α-quartz SiO2 (P3221), C on O's site next to a vacancy of O, net spin 1 μB at charge +1 and 2 μB at charge 0 | DD-r2SCAN (remark: the spin is unsure) | configuration-coordinate difference ΔQ between the q = +1 and q = 0 equilibrium geometries 3.74 amu^½ Å | maximum atomic displacement between charge states +1 and 0 0.59 Å
corundum (Al2O3), Re-on-Al substitution (ReAl), M_tot = 1 μ_B at q = -1, M_tot = 0 μ_B at q = -2 | DD-r2SCAN | configuration-coordinate difference ΔQ between the q = -1 and q = -2 equilibrium geometries 1.53 amu^½ Å | maximum atomic displacement between charge states -1 and -2 0.12 Å
4H-SiC, Mg-on-Si substitution adjacent to a Ti-on-Si substitution (MgSi–TiSi), hk configuration on Si sites, total magnetic moment 3 μ_B for q = +1 and 2 μ_B for q = 0 | HSE06 hybrid DFT (remark: the spin is unsure; the pair isn't bound at some charges) | configuration-coordinate difference ΔQ between the q = +1 and q = 0 equilibrium geometries 0.77 amu^½ Å | maximum atomic displacement between charge states +1 and 0 0.08 Å
monoclinic HfO2 (P21/c), S on O's site next to interstitial H, on the O site with 3 Hf neighbours at a mean 2.08 Å, net spin 0 μB at charge +1 and 1 μB at charge 0 | HSE06 hybrid DFT (remark: one charge is never the lowest (negative U)) | configuration-coordinate difference ΔQ between the q = +1 and q = 0 equilibrium geometries 2.41 amu^½ Å | maximum atomic displacement between charge states +1 and 0 0.20 Å
diamond cubic Si (Fd-3m), Pt on Si's site next to interstitial F, net spin 0 μB at charge +1 and 1 μB at charge 0, in a metastable form at charge +1 | HSE06 hybrid DFT | configuration-coordinate difference ΔQ between the q = +1 and q = 0 equilibrium geometries 1.62 amu^½ Å | maximum atomic displacement between charge states +1 and 0 0.10 Å
wurtzite GaN, Fe-on-Ga substitution adjacent to F at an interstitial site (Fe_Ga–F_i), M_tot = 4 μ_B at q = 0, M_tot = 5 μ_B at q = -1 | DD-r2SCAN (remark: the same atoms are lower as another defect) | configuration-coordinate difference ΔQ between the q = 0 and q = -1 equilibrium geometries 1.22 amu^½ Å | maximum atomic displacement between charge states 0 and -1 0.13 Å
β-Si3N4, C-on-Si substitution adjacent to a N-site vacancy (CSi–VN), at the N site with 3 Si neighbors (average distance 1.74 Å), spin moment 1 μB in the -2 charge state and 0 μB in the -3 charge state, with the -2 charge state in a metastable structure | HISS (remark: it has rearranged away from the named sites; the same atoms are lower as another defect) | configuration-coordinate difference ΔQ between the q = -2 and q = -3 equilibrium geometries 1.72 amu^½ Å | maximum atomic displacement between charge states -2 and -3 0.26 Å
ordered Hf0.5Zr0.5O2 (Pc), Rh-on-Hf substitution (RhHf), μ_tot(q = -4) = 1 μB, μ_tot(q = -5) = 0 μB, q = -5 in a metastable atomic configuration | DD-r2SCAN (remark: it has rearranged away from the named sites; one charge is never the lowest (negative U)) | configuration-coordinate difference ΔQ between the q = -4 and q = -5 equilibrium geometries 3.58 amu^½ Å | maximum atomic displacement between charge states -4 and -5 0.24 Å
w-AlN, interstitial Al (Al_i), μ_tot(q = +3) = 0 μB, μ_tot(q = +2) = 1 μB, q = +2 in a metastable atomic configuration | r2SCAN meta-GGA (remark: one charge is never the lowest (negative U)) | configuration-coordinate difference ΔQ between the q = +3 and q = +2 equilibrium geometries 5.23 amu^½ Å | maximum atomic displacement between charge states +3 and +2 0.64 Å
rutile GeO2 (P42/mnm), N-on-O substitution (NO), M_tot = 0 μ_B at q = +3, M_tot = 1 μ_B at q = +2 | HSE06 hybrid DFT (remark: it has rearranged away from the named sites; one charge is never the lowest (negative U); the same atoms are lower as another defect) | configuration-coordinate difference ΔQ between the q = +3 and q = +2 equilibrium geometries 5.18 amu^½ Å | maximum atomic displacement between charge states +3 and +2 0.66 Å
an O vacancy near the interface of HfO2/SiO2 on Si(110), 1.9 Å into the amorphous SiO2 from interface 1, the upper (110) face of Si against SiO2, at a site bonded to 2 Si | HSE06 hybrid DFT (remark: one site in one model; a metastable level; a nearby site is lower; a lower state of another sort isn't counted; the defect moves or rebonds away from this site; not converged with the cell's size; this method missed its lab check; includes rebonding) | configuration-coordinate difference ΔQ between the +2 and +1 charge states 17.4 amu^½ Å